{"formula": "Mg2YSi2", "sg": "I4/mmm", "xc": "PET-OMat-S (machine-learned potential)", "volume [Å³/atom]": 20.2}
{"formula": "TiV3", "sg": "P4/nmm", "xc": "DFT (PBEsol)", "volume [Å³/atom]": 13.9}
{"formula": "PbSnTi6", "sg": "P-3", "case": "3/3 superlattice", "xc": "r2SCAN meta-GGA", "volume [Å³/atom]": 18.1}
{"formula": "KInO2", "sg": "P63/mmc", "xc": "HSE06 hybrid DFT", "volume [Å³/atom]": 14.5}